| Crystal | Case | Functional | Remark | Franck–Condon level for +1 → 0 above the valence band top of 4H-SiC [eV] | Relaxation energy after the vertical transition from charge +1 to 0 [eV] | Mass-weighted displacement ΔQ between charge states +1 and 0 [amu^½ Å] |
|---|---|---|---|---|---|---|
| C on Si's site near the interface of nitrided SiO2 on the polar faces of 4H-SiC | 3.2 Å into the 4H-SiC from interface 1, the Si face, (0001), of 4H-SiC against nitrided SiO2, at a site bonded to 4 C | HSE06 hybrid DFT | one site in one model; this method missed its lab check; includes rebonding | 1.29 | 0.78 | 4.8 |